compound	space group	case	theory	nearest-neighbour distance d$_{NN}$ of Ta (neighbour: Te), charge +3 [angstrom]	distance of the Ta atom from the lattice site, charge +3 [angstrom]	nearest-neighbour distance d$_{NN}$ of Ta (neighbour: Te), charge +1 [angstrom]	distance of the Ta atom from the lattice site, charge +1 [angstrom]	nearest-neighbour distance d$_{NN}$ of Ta (neighbour: Te), charge 0 [angstrom]	distance of the Ta atom from the lattice site, charge 0 [angstrom]
ordered Mg$_{0.75}$Cd$_{0.25}$Te	P$\bar{4}$3m	tantalum-on-cadmium substitution (Ta$_{\mathrm{Cd}}$), chemically ordered alloy	HSE06	2.62	0.03	2.75	0.01	2.78	0.09